{"formula": "C10H24Cu2N4O8", "sg": "P-1", "case": "at 0.5 GPa", "xc": "SCAN+rVV10", "remark": "not the ground state", "highest spin magnetic moment among all atomic sites [μ_B]": 0.634}